First-principles data

With r2SCAN, we obtain for β-Ga2O3 (C2/m) with W on 1.67% of the Ga sites (6.3×10²⁰ cm⁻³) (periodic array of neutral dopants, site beside 6 O, at the undoped r2SCAN lattice, site symmetry m, no spin-orbit coupling) (remark: not checked against measurements; dopant states pin the Fermi level, so the carrier count is an estimate) a calculated mean energy of the majority-spin impurity band in the gap (above the valence band edge) of 2.82 eV, a calculated bottom of the majority-spin impurity band in the gap (above the valence band edge) of 2.80 eV, a calculated top of the majority-spin impurity band in the gap (above the valence band edge) of 2.82 eV, a filling of the majority-spin impurity band in the gap of 100 %, a share on W of the majority-spin impurity band in the gap of 79 % and a share on W's neighbors of the majority-spin impurity band in the gap of 9 %.

Calculations on WOI on W(110) with detailed balance with unit sticking on optB88-vdW//rev-vdW-DF2 (remark: the same calculation in rev-vdW-DF2 missed its lab check on binding energies) yield a log10 of the desorption rate constant in s⁻¹ (200 °C) of -52.8, a log10 of the desorption rate constant in s⁻¹ (300 °C) of -40.3 and a log10 of the desorption rate constant in s⁻¹ (400 °C) of -31.5.

With PBE0-D3(BJ), we obtain for the gas-phase reaction RhF2 → RhF + F a Rh-F distance to the leaving ligand in the reactant of 1.838 Å, a total Wiberg-Mayer bond order to the leaving ligand of 0.71, a relaxed force constant of the bond that breaks of 419 N/m, a Bader charge on the leaving ligand in the reactant of -0.60 e and an electronic dissociation energy to unrelaxed fragments of 444 kJ/mol.

With scalar-relativistic r²SCAN, we obtain for an isolated pair of neutral B and Ir atoms (lowest electronic state found, spin-unrestricted) (remark: spin-contaminated, so the true ground state's may differ) a net number of unpaired spins (0.9 Å apart) of 0.00.

Calculations on Al,F-codoped polar orthorhombic ZrO2 (Pca2₁) with Al on 3.12% of cation sites and F on 1.56% of anion sites (unstressed, one Zr31AlO63F SQS, +P to −P along the lowest unconstrained path located, 32 f.u. switched) with r²SCAN+rVV10 yield a volume per cation site (at the transition state) of 33.88 Å³ and a calculated band gap (at the transition state) of 4.6 eV.

Calculations on HfCl4 adsorbed on a full inhibitor layer of bis(dimethylamino)dimethylsilane (bound by SiMe2(NMe2)2 → SiC6H17N2* + ½ H2; 1.9 per nm²) on clean Ru(0001) surface (lateral cell area 1.57 nm², under 10 Pa of gas) with transition-state theory on rev-vdW-DF2//r²SCAN+rVV10 (remark: not checked against measurements; with estimated vibrations) yield a log10 of the equilibrium fractional coverage by the intact molecule, ignoring reactions (250 °C) of -8.0.

Calculations on wurtzite GaN with Gd on 33.3% of the cation sites ((0001) film at 0% biaxial strain, one quasi-random Ga32Gd16N48 cell) with r2SCAN (remark: not checked against measurements) yield a longitudinal sound speed along c at open circuit of 5.88 km/s.

Calculations on the transition state of the gas-phase silylation Al(CH3CH(CH3)O)(CH3)2 + Si2H6 → Al(SiH3)(CH3)2 + SiH3OCH(CH3)2 (singlet path) with ωB97X-D3(BJ) yield a Si-O distance (forming bond) of 1.81 Å and a Si-O Mayer bond order (forming bond) of 0.64.

With PBE0-D3(BJ)/SMD//B3LYP-D4, we obtain for the aqueous cleavage of the Si-O bond of Si(OSiH3)2(CH3)-OSiH3 (a cluster model of a low-k organosilicate) by HF with H3PO4 (3 further explicit waters, etchant at 1 mol/L, its parts already together, associative path) (remark: this method missed its lab check) a Gibbs energy of the reactant complex relative to the separated reactants (25 °C) of 28.1 kJ/mol, a Gibbs energy of the first transition state relative to the separated reactants (Si-F forms and H transfer, 25 °C) of 81.2 kJ/mol, a Gibbs energy of the first intermediate relative to the separated reactants (adduct, 25 °C) of 68.9 kJ/mol, a Gibbs energy of the second intermediate relative to the separated reactants (adduct, 25 °C) of 56.3 kJ/mol, a Gibbs energy of the third transition state relative to the separated reactants (Si-O breaks, 25 °C) of 58.6 kJ/mol and a Gibbs energy of the product complex relative to the separated reactants (25 °C) of 22.5 kJ/mol.

Calculations on the gas-phase reaction GaH2(NMe2) → GaH2 + NMe2 with ωB97M-V//PBE0-D3(BJ) (remark: not checked against measurements) yield a bond dissociation enthalpy at 298 K of 334.8 kJ/mol, a Gibbs energy of reaction at 298 K and 1 bar of 281 kJ/mol, a Gibbs energy of reaction at 500 K and 1 bar of 245 kJ/mol and a Gibbs energy of reaction at 700 K and 1 bar of 211 kJ/mol.

With HSE06, we obtain for a Cr(Si) center in diamond cubic Si (space group Fd-3m, cubic) (total spin moment of 2 μB in the 0 charge state and 3 μB in the -1 charge state) (remark: may be a broken-symmetry spin state; such values missed their lab check) an emission width at 0 K (hole capture at charge -1) of 0.11 eV.

With HSE06 on r²SCAN geometries, we obtain for Sb-substituted Si (Fd-3m, dopant site fraction 3.12%, dopant density 1.5×10²¹ cm⁻³) (neutral dopants in a periodic supercell, undoped r2SCAN lattice parameters, without SOC) (remark: this method missed its lab check) a calculated change in the band gap on doping (between the host-like band edges) of -0.075 eV.

With PBEsol on rescaled r²SCAN geometries, we obtain for a freestanding 1.02 nm (100) film of ScAl3 (space group Pm-3m, cubic) (5-atomic-layer slab, Al termination on both surfaces, ordered H overlayer adsorbed on the upper one at a coverage of 6 atoms/nm², 300 K, current ∥ [010]) (remark: not checked against measurements) a ballistic conductance per width of 7.94 G₀/nm, a ballistic conductance per cross-sectional area of 0.604 ×10¹⁵ S/m², a ratio to the bulk's ballistic conductance per area of 1.03, a ratio to the bulk's conductivity (at the same constant relaxation time) of 0.772 and a ratio to the clean film's ballistic conductance (along the same crystal direction) of 1.15.

With harmonic transition-state theory on optB88-vdW//rev-vdW-DF2, we obtain for the reaction HBr* → Br* + H* on Si-terminated C54-TiSi2(111) precovered with 8.8 Br per nm² (surface cell area 1.36 nm²) (remark: the same calculation in rev-vdW-DF2 missed its lab check on clean surfaces' barriers; the layer has a lower arrangement that the search missed; the surface itself rearranges; the layer rearranges into a higher form than its reference, and a lower one may exist; the search may have missed a lower arrangement of the layer; may include a further rebuilding of the surface; the layer is metastable) a log10 of the reaction probability per collision from the gas (300 °C, if the layer doesn't block it) of -7.4.

With r2SCAN, we obtain for a Ga atom (neighbours O at 1.82, 1.85, 1.86 and 1.91 Å; nearest metal Ga at 2.76 Å; 1.93 Å from the defect) at an O vacancy (charge +2; the missing O was bonded to 1 In and 2 Ga; nearest metals Ga at 1.9 Å, Ga at 2.2 Å, In at 2.7 Å, Ga at 3.2 Å and Zn at 3.5 Å) in amorphous InGaZnO4 of low density (5.24 g/cm³) (remark: such values missed their lab check; a learned potential made the glass) a quadrupole coupling C_Q of ⁷¹Ga of 28.8 MHz and a field-gradient asymmetry η of 0.20.

Calculations on one Ar atom in a-HfO2 (energetically preferred site in one glass model, centered 2.48 Å from the nearest atom of the unperturbed network, closest approach Ar–O at 2.66 Å) with r²SCAN+rVV10 (remark: not checked against measurements; a learned potential made the glass) yield a solution energy (from the free gas, negative if bound) of 0.77 eV and a zero-point correction to the solution energy of 0.03 eV.

With a collision-limit estimate on ωB97M(2)//PBE0-D3(BJ), we obtain for the gas-phase reaction WO2(OMe)2 → WO2(OMe) + OMe (remark: not checked against measurements) a log10 of an upper bound on the high-pressure rate constant in s⁻¹ (200 °C) of -29.8, a log10 of an upper bound on the high-pressure rate constant in s⁻¹ (300 °C) of -21.2 and a log10 of an upper bound on the high-pressure rate constant in s⁻¹ (400 °C) of -15.2.

Calculations on one Rh atom on a suspended 1H-MoS2 monolayer having a single upper-face S vacancy, with 4% biaxial tensile strain (in its adsorbed configuration, reached from the upper face) with r²SCAN+rVV10 (remark: this method missed its lab check) yield a height above the sheet's mid-plane of 1.69 Å.

With ωB97M-V//ωB97X-D3(BJ), we obtain for the gas-phase dissociation O3⁺ (much stretched) → O2 + O⁺ (parent molecule: ozone) (remark: not checked against measurements; the double hybrid and the other functionals disagree; spin-contaminated; DFT may falsely share the charge between the ion's pieces) a dissociation energy at 0 K of 2.28 eV.

With LDA, we obtain for ZrO2:Ti (12.5 cat%) in the monoclinic P21/c phase (lattice-matched to the polar phase's (111) plane under 0% biaxial strain, own minimum-energy orientation, cation disorder from a single Zr28Ti4O64 SQS) (remark: not checked against measurements; the monoclinic phase is strongly distorted) a shortest edge of the pseudocubic cell of 5.008 Å, a middle edge of the pseudocubic cell of 5.107 Å and a longest edge of the pseudocubic cell of 5.323 Å.

With ωB97X-D3(BJ), we obtain for gaseous NHtBu⁺ (singlet, rearranged, cation of: tert-butylaminyl radical) a shortest C-H distance of 1.096 Å, a shortest C-C distance of 1.491 Å, a shortest C-N distance of 1.292 Å and a shortest N-H distance of 1.015 Å.

With LDA, we obtain for polar orthorhombic (Pca21) HfO2 with Y on 12.5% of the cation sites and Nb on 12.5% of the cation sites (stress-free, one quasi-random Hf24Y4Nb4O64 cell, single domain, axis 1 the long one and 3 along the polarization as counted from fluorite) (remark: not checked against measurements) a piezoelectric constant d33 of -3.1 pm/V, a piezoelectric constant d31 of -2.0 pm/V, a piezoelectric constant d32 of -1.8 pm/V, a piezoelectric constant d15 of -2.1 pm/V, a piezoelectric constant d24 of 9.2 pm/V and a piezoelectric constant d33,f of a clamped film (along c) of -4.45 pm/V.

With r²SCAN on r²SCAN+rVV10 geometries, we obtain for the reaction Si-CH3 + H2 → Si-H + CH4 of one molecule with one Si-CH3 bond in porous low-k organosilicate glass (SiCOH) with two methyl groups per three Si atoms (simulated as Si27C18O45H54) (attack on Si bonded to 3 O and 1 C, cleaving one typical 1.84 Å bond to C that carries 3 H and 1 Si, at 111°, 111° and 111° to that bond) (remark: barely checked against measurements; the glass is a bond-switching model; other bonds change too; probably about 0.2 eV too low, to judge by coupled cluster on molecules) a transition-state energy (relative to the free gas and the empty glass) of 3.08 eV and an activation barrier (from the molecule's lowest state beside the bond) of 3.09 eV.

With rev-vdW-DF2, we obtain for H2O2 on the 0.5 ML threefold-O (2×1) precovered Mo(110) surface (coverage 0.89 per nm², reacted: split into 2 × OH (on Mo), 1 O-O bond opened) (remark: not checked against measurements; other products may be lower) a reactive adsorption energy from the gas (negative if exothermic) of -5.90 eV.